1. antipolar o-ZrO₂ (001) film (Pbca, freestanding, 4 cation layers thick), indexed on a 10.1 × 5.3 × 5.1 Å cell, bare: LDA on r2SCAN+rVV10 geometries (remark: not checked against measurements) E(parent bulk) − E(monoclinic P21/c bulk) 26.4 meV per cation
2. a free-standing (111) film of 5 cation layers cut from polar orthorhombic (Pca21) HfO2, polar axis c, with 1 × (3 O replaced by 2 N) on each face per 45 Å² cell: r2SCAN+rVV10 (remark: not checked against measurements) E(parent bulk) − E(monoclinic P21/c bulk) 44.8 meV per cation, vacuum level difference between the polar faces (positive minus negative) -0.76 eV, ΔIP vs. bare film (bulk VBM reference, mean of both surfaces) -0.09 eV
3. freestanding Hf₀.₅Zr₀.₅O₂ membrane with (001) faces and 6 cation layers, derived from the tetragonal P42/nmc polymorph, indexed on a 3.6 × 3.6 × 5.2 Å cell, Hf and Zr in alternate planes, with 2 NH3 taken up on each face per 26 Å² cell: LDA on r2SCAN+rVV10 geometries (remark: not checked against measurements) E(parent bulk) − E(monoclinic P21/c bulk) 84.5 meV per cation